| formula | symmetry | case | theory | remark | result |
|---|---|---|---|---|---|
| Mo2N | R-3m | at 8 GPa | vdW-DF3-opt1 | - | lowest optical-branch frequency at the BZ center (negative for an imaginary mode) 143.9 1/cm |
| TiAg₂Rb₂Se₄ | C222 | - | PBEsol | - | volume 27.8 Å³ per atom |
| Ge₅Se₆ | C2/m | - | HSE06 | - | theoretical Eg 0.00 eV |
| sodium bismuth tetrafluoride | I4₁/amd | - | HSE06 | - | theoretical Eg 6.06 eV |
| Na2AcYS4 | P2/m | at 6 GPa | r2SCAN | - | volume 22.4 Å³ per atom |
| TaMoW2 | Fm-3m | - | rMS-RPBEl | - | formation energy from the elements -0.08 eV per atom |
| Fe₂LaGe₂ | I4/mmm | uniaxial strain ε = -0.8% along [100] | HSE06 | without LO-TO splitting | maximum zone-center phonon frequency (no LO-TO splitting) 343 1/cm |
| ZrY₂N₃ | P3̄m1 | pressurized to 16 GPa | r2SCAN | - | lowest optical-branch frequency at the BZ center (negative for an imaginary mode) 152.1 1/cm |
| SnSrAuAgCl₆ | R3 | - | r²SCAN+D3(BJ) | - | volume 28.2 Å³ per atom |
| C-type lutetium disilicate | - | - | r²SCAN+D3(BJ)-ATM | - | ε(0) 8.4 |
| Si₅Ge | P2₁ | - | PBEsol | - | max. Γ phonon freq. (computed cell) 499.1 1/cm; mixing energy relative to Ge and Si in the P43212 structure 13.70 meV atom⁻¹ |
| Hf₂N₂AtBr | C2/c | - | HSE06+D3(BJ) | - | volume 22.6 Å³ per atom |
| NiCo₃AgNb | R3m | -0.75% (0001) biaxial strain | CHGNet 0.3.0 (machine-learned potential) | - | volume 12.8 Å³ per atom |
| AlSc₂N₃ | Immm | uniaxial strain ε = +3.6% along [010] | r2SCAN | - | E_strain 11.07 meV atom⁻¹; uniaxial tensile stress (negative in compression) 9.093 GPa |
| ordered NaIn₀.₅Ga₀.₅H₂ | Amm2 | +2.4% [001] uniaxial strain, lateral dimensions fixed | DSH | - | theoretical lowest direct band-gap energy E_dir 1.877 eV |
| Pb2Cd2S3Se | R-3m | - | PBEsol | - | volume 23.1 Å³ per atom |